optB88-vdW gives tetragonal Ta2Hf2GeSi (P4mm) a mean atomic volume of 18 Å^3/atom.